PdHf₂Si₂ (space group #12) by PET-OMat-S (machine-learned potential) → bulk modulus 160 GPa